formula  symmetry  system  functional  result
MgZnSn2As4  I-4  +1% biaxial strain in the (100) plane  r2SCAN+D3(BJ)-ATM  total energy per atom referenced to zero strain 1.279 meV atom⁻¹; avg. in-plane stress (+ = tension) 0.777 GPa
ordered ZnS0.5Se0.5  P-4m2  under biaxial strain of +2.4% in the (001) plane, other dimensions fixed  PBEsol  total energy per atom referenced to zero strain 11.04 meV atom⁻¹; avg. in-plane stress (+ = tension) 3.378 GPa
hexagonal close-packed ruthenium metal  -  +3% [0001] uniaxial strain  MACE-MPA-0 (machine-learned potential)  total energy per atom referenced to zero strain 20.78 meV atom⁻¹; uniaxial stress σ (positive in tension) 15.77 GPa
Bi2In2S5O  P1  -2.25% biaxial strain in the (010) plane, other dimensions held  r2SCAN+SOC  total energy per atom referenced to zero strain 11.53 meV atom⁻¹; avg. in-plane stress (+ = tension) -3.690 GPa
tetragonal zircon BiVO4  I41/amd  +1.6% biaxial strain in the (001) plane, other dimensions held  r2SCAN  total energy per atom referenced to zero strain 5.388 meV atom⁻¹; avg. in-plane stress (+ = tension) 3.562 GPa
Pb2SnSSe2  P-3m1  +1% biaxial strain in the (10-10) plane  r2SCAN  total energy per atom referenced to zero strain 1.524 meV atom⁻¹; avg. in-plane stress (+ = tension) 0.871 GPa
AuGaTe2  I-42d  +2.4% [110] uniaxial strain  r2SCAN  total energy per atom referenced to zero strain 3.165 meV atom⁻¹; uniaxial stress σ (positive in tension) 1.387 GPa
RuAl2  I4/mmm  +1.5% [001] uniaxial strain  PBEsol  total energy per atom referenced to zero strain 2.029 meV atom⁻¹; uniaxial stress σ (positive in tension) 3.105 GPa
2H-tin(IV) sulfide  -  (0001) plane strained biaxially by -1.5%  PET-MAD-S 1.6+D3(BJ) (machine-learned potential)  total energy per atom referenced to zero strain 5.507 meV atom⁻¹; avg. in-plane stress (+ = tension) -2.628 GPa
cuprite copper(I) oxide  -  (110) plane strained biaxially by +1%  rigid-ion Morse (force field)  total energy per atom referenced to zero strain 0.591 meV atom⁻¹; avg. in-plane stress (+ = tension) 0.744 GPa
Ca5B3O9F  Cm  +0.75% [010] uniaxial strain  r2SCAN  total energy per atom referenced to zero strain 0.286 meV atom⁻¹; uniaxial stress σ (positive in tension) 0.974 GPa
beta-cristobalite SiO2  I-42d  -0.8% biaxial strain in the (001) plane  BEEF-vdW  total energy per atom referenced to zero strain 0.513 meV atom⁻¹; avg. in-plane stress (+ = tension) -0.330 GPa